Calculated properties

Within HSE, a defect pair of a substitutional C impurity at the Al site and interstitial O in α-alumina (charge 0, spin 1/2, about C1 symmetry, nucleus: Al with 6 O at 1.82 to 2.05 Å, 1.82 Å from the atom with the most spin) (remark: this charge is never the stable one; the isotropic part lacks core polarization) is found to have a principal ²⁷Al hyperfine value (smallest in size) of -13.6 MHz, a principal ²⁷Al hyperfine value (middle in size) of -16.1 MHz and a principal ²⁷Al hyperfine value (largest in size) of -16.7 MHz. the Cu(110) slab with a single N-for-Cu substitution at 1.2 Å depth (off-site relaxation of N) was studied in r2SCAN+rVV10 on rescaled rev-vdW-DF2 geometries (remark: the same calculation in rev-vdW-DF2 missed its lab check on pure metals; metastable, as a structure with a displaced host atom lies lower), where its substitution energy (N taken from gaseous NH3 minus 3/2 H2, Cu returned to solid Cu) equals 2.31 eV and its segregation energy (from the like site 3.7 Å deep, negative if this site is favored) equals -1.41 eV. Zn at an interstitial site in bixbyite scandium oxide was studied in r²SCAN, where its distance from the Zn atom to its nearest neighbour, O (charge +2) equals 2.08 Å, its distance from the Zn atom to its nearest neighbour, O (charge 0) equals 2.03 Å and its distance from the Zn atom to its nearest neighbour, O (charge -2) equals 1.93 Å. Within rev-vdW-DF2, the band of the Ge-H stretch of GeH bonded to Ge and two Si (one mode per cell) at the reacting site after the step SbH3(g) → SbH2* + H* (at the two atoms of one dimer (bare Ge and bare Ge)) on Si(001)-2×1 with all other surface sites capped by H (2.4 nm² surface cell) (remark: the product may have lower forms) is found to have a mean length of the stretching bonds of 1.555 Å. Within r2SCAN+rVV10, the reaction O-H* + TiCl4 → O-TiCl3* + HCl (first ligand exchange) on hydroxylated monoclinic ZrO2(-111), with 4.5 bridging OH per nm² (1.33 nm² cell) (remark: not checked against measurements) is found to have an adsorption energy before reaction (negative if bound) of -2.87 eV, a reaction energy (from the separated reactants to the separated products) of -1.94 eV, a reaction energy (from the separated reactants to the adsorbed products, before desorption) of -2.39 eV and a desorption energy of the gaseous product of 0.45 eV. Within scalar-relativistic r2SCAN, an isolated neutral He–Sb atom pair (lowest electronic state identified) is found to have a highest occupied orbital energy (2.4 Å apart) of -5.28 eV, a highest occupied orbital energy (2.6 Å apart) of -5.48 eV, a highest occupied orbital energy (2.8 Å apart) of -5.61 eV, a highest occupied orbital energy (3 Å apart) of -5.69 eV and a highest occupied orbital energy (3.25 Å apart) of -5.75 eV. Within r2SCAN+rVV10, the reaction O(surface) + 2 HF(g) → 2 F(surface) + H2O(g) on initially bare α-MoO3(010), after replacing 10.8 O per nm² by 2 F each (1.29 nm² cell) (remark: not checked against measurements; a rebuilt layer, which a real surface needn't reach; the slab may be too thin) is found to have a mean reaction energy (from zero up to this coverage) of -0.50 eV and a mean reaction energy (from 7.0 per nm² up to this coverage) of -0.55 eV. bare anatase TiO2(101) (1.16 nm² cell) was studied in r2SCAN+rVV10, where its highest occupied level of the slab's upper half (relative to vacuum) equals -7.74 eV and its lowest unoccupied level of the slab's upper half (relative to vacuum) equals -5.00 eV. Within r2SCAN + Landauer transport, interstitial C at the Σ3 (111)[1-10] symmetric tilt grain boundary in CsCl-type RuAl (3.24 solute atoms/nm²) (remark: this method missed its lab check on pure metals' clean boundaries; the solute hardly binds there; the solute's site lies off the boundary plane; the functionals differ widely on the added resistance; may not be converged) is found to have a specific resistance added to the clean boundary's of 0.040 fΩ m², a specific resistance of 1.55 fΩ m², a mean electron reflection probability of 68.2 % and a Landauer conductance per area of 0.4407 ×10¹⁵ S/m². PH3 adsorbed on bare W(110) (coverage 0.88 per nm², intact) was studied in RPA@PBEsol//r2SCAN+rVV10 (remark: not checked against measurements; at best metastable, as a reacted form is lower in r2SCAN+rVV10), where its adsorption energy (negative if bound) equals -1.33 eV. An In atom (bonded to 5 O; 3.39 Å from the defect) at an O vacancy (charge 0; the missing O was bonded to 3 In; nearest metals In at 1.9 Å, In at 2.5 Å, In at 2.5 Å, In at 3.1 Å and In at 3.3 Å) in indium zinc oxide (amorphous, 5 In per 1 Zn) was studied in r²SCAN (remark: such values missed their lab check, which had only other elements; a learned potential made the glass; it may ionize in a larger cell), where its quadrupole coupling C_Q of ¹¹⁵In equals -207 MHz and its field-gradient asymmetry η equals 0.64. Within a mean-field microkinetic model on rev-vdW-DF2 (worse than guessing on published processes), thermal ALD of iridium films on Ir(111) from the β-diketonate precursor Ir(acac)(CO)2 with (CH3)3CNH2 as the second reactant (doses: 10 Pa for 2 s then 100 Pa for 10 s, with 5 s purges, acac: acetylacetonate) (remark: this model missed its lab check; the model has no sink for the precursor's carbon, so any that stays limits growth; no growth of Ir, with solid C favoured; that may be false, as this functional puts deposition too far uphill) is found to have a net Ir growth per cycle (100 °C) of 0.00 atoms/nm², a net Ir growth per cycle (200 °C) of 0.00 atoms/nm² and a net Ir growth per cycle (300 °C) of 0.00 atoms/nm². Within DD-PBE0 + transition-state theory with r2SCAN prefactors, amorphous InGaZnO4 with an O vacancy (structure 7, 168 atoms per cell) (remark: a learned potential made the glass; not checked against measurements; corrected for the glass's own relaxation) is found to have an activation energy of the defect's diffusivity (charge +2, 100 to 400 °C) of 1.54 eV and a log10 of the diffusivity's Arrhenius prefactor in cm²/s (charge +2, 100 to 400 °C) of -0.5. The initial uptake of MoCl5 after the inhibitor 1-hexyne (100 Pa; a layer with a one-molecule gap in each cell wherever it stays) on bare Mo(110) versus amorphous Si3N4 with 4.3 NH2 and 4.3 NH per nm² (precursor at 10 Pa) was studied in transition-state theory on rev-vdW-DF2//r2SCAN+rVV10 (no better than guessing on published processes) (remark: this method missed its lab check on sticking probabilities; first steps on ideal surfaces, not a film's selectivity; one patch of a glass that a learned potential made; the slab has a lower form; this approach missed its lab check on selectivity; uptake on Mo(110) is rough; uptake on Si3N4 may be too high), where its log10 of the uptake rate on Mo(110) over that on Si3N4 (250 °C) equals -4.1 and its log10 of the uptake rate on Mo(110) over that on Si3N4 (400 °C) equals -4.4. Within ωB97X-D3(BJ), gaseous SiH(NMe2)2⁻ (singlet, anion of: bis(dimethylamido)hydridosilicon) is found to have a Hirshfeld charge on the Si atom of -0.11 e, a Hirshfeld charge on the lone H on the central Si of -0.15 e and a Hirshfeld charge on each dimethylamido ligand of -0.38 e. Within PBEsol + non-self-consistent spin-orbit coupling on rescaled r2SCAN geometries, a free-standing [10-10] nanowire (d = 0.46 nm) of tantalum nitride (P-6m2, no. 187) (Ta4N4 per period, 8 atoms in total) (remark: partly reconstructed from the ideal cut) is found to have a density of states at the Fermi level (broadened, with the Fermi level inside its gap) of 0.000 states/(eV atom). Within HSE06 (partly with r2SCAN force constants) + T-matrix and Boltzmann transport, a substitutional Hf impurity at the Ga site in gallium arsenide (q = +1, n_def = 1 × 10²⁰ cm⁻³, no scattering by free carriers) (remark: the same calculation in r2SCAN missed its lab check on dopants that give free carriers; the defect's scattering is probably a little low; from a small supercell, whose images affect the defect strongly) is found to have a lattice thermal conductivity at 300 K (with only the defect's force-constant change) of 28.1 W/(m K). the product complex of the gas-phase abstraction WH2Cp2 + Cl → WHCp2 + HCl (in the doublet electronic state) was studied in ωB97X-D3(BJ), where its W-H distance (bond that the reaction breaks) equals 2.59 Å, its W-H Mayer bond order (bond that the reaction breaks) equals 0.08, its Cl-H distance (bond that the reaction forms) equals 1.32 Å and its Cl-H Mayer bond order (bond that the reaction forms) equals 0.86. A substitutional Mn impurity at the Ga site in monoclinic gallium oxide (most stable configuration of each charge state) was studied in r²SCAN (remark: the supercell may bias an open shell's anisotropy; not checked against measurements), where its lowest principal value of the elastic dipole (positive if it expands the crystal) (charge +1, Fermi level at the valence band top) equals -3.8 eV, its middle principal value of the elastic dipole (positive if it expands the crystal) (charge +1, Fermi level at the valence band top) equals -3.3 eV and its highest principal value of the elastic dipole (positive if it expands the crystal) (charge +1, Fermi level at the valence band top) equals -2.3 eV. Within r2SCAN on r2SCAN+rVV10 geometries, a Si atom (in H4NSi3; bonded to H and N, and to O and 2 Ru of the surface; one of 2 alike) of reacted trisilylamine (split into H4NSi3 (on O and Ru) and 5 × H (on Ru)) on Ru(0001) with one hcp-bound O atom per four top-layer Ru atoms (2×2 periodicity) (adsorbed at a surface density of 0.99 × 10¹⁴ per cm²) (remark: other products may be lower) is found to have a Bader charge of Si (ground state) of 2.29 e, a Bader charge of Si (with the core hole, counting its charge) of 1.58 e and an adsorbate's gain of Bader electrons with the core hole (which overstates the charge transfer) of 1.37. An In atom (bonded to 6 O at 2.10 to 2.60 Å) in indium gallium oxide (amorphous, 3 In per 1 Ga) (quenched, defect-free, sample ID 2) was studied in r2SCAN with semicore states (remark: such values missed their lab check, which had only other elements; a learned potential made the glass), where its quadrupole coupling C_Q of ¹¹⁵In equals 260 MHz. Dimethylbis(methylcyclopentadienyl)hafnium adsorbed on amorphous Si3N4 with 4.3 NH2 and 4.3 NH per 100 Å² of surface (surface cell area 2.33 nm²) was studied in HSE06-D3(BJ)//r2SCAN+rVV10 (remark: not checked against measurements; one patch of a glass that a learned potential made; the slab has a lower form), where its molecular adsorption energy (negative if bound) equals -1.01 eV. Hf at an interstitial site in A-lanthanum oxide (lowest-energy state along the hop path) was studied in HSE (remark: not checked against measurements), where its relaxation volume (charge +4, Fermi level at the valence band top) equals 40.4 Å³ and its relaxation volume (charge +4, Fermi level at the conduction band bottom) equals 43.7 Å³. Within r2SCAN-D4//ωB97X-D3(BJ), the gas-phase ligand exchange Co(tmeda)Cl2 + BH3 → CoH(tmeda)Cl + BH2Cl (tmeda: tetramethylethylenediamine) (remark: not checked against measurements) is found to have a reaction enthalpy at 298 K of 76.7 kJ/mol.